Calculated properties

Within transition-state theory on HSE06-D3(BJ)//r2SCAN+rVV10, the reaction Ru(tmm)(CO)3 → Ru(tmm)(CO)2* + CO (Ru(tmm)(CO)3 = tricarbonyl(trimethylenemethane)ruthenium) at a full inhibitor layer of acetylacetone (enol) (bound by Hacac + OH* → C5H7O2* + H2O; 3.0 per nm²) on hydroxylated monoclinic ZrO2(-111) with 4.5 bridging OH nm⁻² (1.33 nm² supercell, gas pressure 10 Pa) (remark: not checked against measurements; from a constrained structure, not a true saddle; with estimated vibrations) is found to have a log10 of the forward rate constant from the adsorbed state (s⁻¹) at 250 °C of -27.4.
The reaction [C2H3O2]* + HfCp(NMe2)3 → NMe2* + [C2H3O2]Hf(C5H5)(NMe2)2 (HfCp(NMe2)3 = (cyclopentadienyl)tris(dimethylamido)hafnium) at a full inhibitor layer of acetic acid (bound by AcOH + NH2* → C2H3O2* + NH3; 4.3 per nm²) on amorphous Si3N4 with surface densities of 4.3 NH2 and 4.3 NH per nm² (1.16 nm² supercell, gas pressure 10 Pa) was studied in transition-state theory on rev-vdW-DF2//r2SCAN+rVV10 (remark: not checked against measurements; a higher saddle may lie on the way; its edge-sharing tetrahedra may be unusually reactive; one patch of a glass that a learned potential made; the slab has a lower form; with estimated vibrations), where its log10 of the forward rate constant from the adsorbed state (s⁻¹) at 250 °C equals -22.5.
The reaction MoCl5 → MoCl4* + Cl* at a full inhibitor layer of ethanol (bound by EtOH + OH* → C2H5O* + H2O; 3.4 per nm²), less one molecule per cell, on amorphous MoO3 with an OH density of 4.1 nm⁻², as a model of native Mo oxide (1.46 nm² supercell, gas pressure 10 Pa) was studied in transition-state theory on optB88-vdW//r2SCAN+rVV10 (remark: not checked against measurements; from a constrained structure, not a true saddle; one patch of a glass that a learned potential made; the top may be a constrained point on the way into the layer; with estimated vibrations), where its log10 of the forward rate constant from the adsorbed state (s⁻¹) at 400 °C equals 6.9.
Within transition-state theory on rev-vdW-DF2//r2SCAN+rVV10, the reaction aniline → NHPh* + H* (by N-H scission) on amine-functionalized monoclinic HfO2(001) bearing 3.8 bridging NH2 and 3.8 bridging OH groups per square nanometer (1.06 nm² supercell, gas pressure 10 Pa) (remark: this method missed its lab check on sticking probabilities; the slab has a lower form; with estimated vibrations) is found to have a log10 of the forward rate constant from the adsorbed state (s⁻¹) at 250 °C of 6.5.